Simulation summary

| crystal | space group | case | theory | remark | result |
|---|---|---|---|---|---|
| ScNiSn | Pnma | - | GAM | - | mean density of states in a window of roughly ±0.4 eV centred on EF 0.682 states/eV per atom |
| Co8Fe5RuNi2 | Fmm2 | - | PBEsol | - | mean density of states in a window of roughly ±0.4 eV centred on EF 1.291 states/eV per atom; spin polarization P close to the Fermi level -18.54 %; max. atomic spin moment ms 2.643 μ_B |
| Sc8Pd4AgHgIn2 | P2/m | - | LDA (VWN) | - | mean density of states in a window of roughly ±0.4 eV centred on EF 0.869 states/eV per atom |
| HfPtGa6 | R-3m | - | r²SCAN+SOC | - | mean density of states in a window of roughly ±0.4 eV centred on EF 0.289 states/eV per atom |
| Mg4Au6InHg | P2/m | - | r²SCAN+SOC | - | mean density of states in a window of roughly ±0.4 eV centred on EF 0.248 states/eV per atom |
| NbPdGe | Pnma | - | LDA | - | mean density of states in a window of roughly ±0.4 eV centred on EF 0.591 states/eV per atom |
| PuSF | P4/nmm | - | BEEF-vdW | doubtful | mean density of states in a window of roughly ±0.4 eV centred on EF 1.349 states/eV per atom; spin polarization P close to the Fermi level 100 % |
| VMoS2Se2 | Cm | - | vdW-DF-cx | - | mean density of states in a window of roughly ±0.4 eV centred on EF 0.285 states/eV per atom; spin polarization P close to the Fermi level -25.58 %; max. atomic spin moment ms 0.794 μ_B |
| Ta3S2 | I4/mmm | neutral interstitial oxygen atom (O_i), 25-atom supercell | HSE06+D3(BJ) | - | mean density of states in a window of roughly ±0.4 eV centred on EF 0.435 states/eV per atom |
| δ′-NbN | P63/mmc | Se substituting for N, 1 in 18 | HSE06 | - | mean density of states in a window of roughly ±0.4 eV centred on EF 0.137 states/eV per atom |
| ScZnSn | Pnma | neutral zinc vacancy (VZn), 24-atom supercell | HSE06 | - | mean density of states in a window of roughly ±0.4 eV centred on EF 0.410 states/eV per atom |
| Ru2GeSn | P4/mmm | neutral Ru-on-Sn antisite, 32-atom cell | r2SCAN | - | mean density of states in a window of roughly ±0.4 eV centred on EF 0.438 states/eV per atom |